Computed values

With DFT-PBE, we obtain for ZnHgSTe (space group P4/mmm) a volume of 23.5 Å³ per atom.
Calculations on the strontium lead titanium oxide SrPbTi2O6 (space group I4mm) with MACE-MPA-0 (machine-learned potential) yield a volume of 12.7 Å³ per atom.
Calculations on EuFe2PAs (space group I4mm) (under uniaxial strain of -1.6% in the [100] direction) with SevenNet-0 (machine-learned potential) yield a volume of 16.2 Å³ per atom.
Calculations on KLaHf2Se6 (space group P4/mmm) with DFT (r2SCAN) yield a volume of 27.8 Å³ per atom.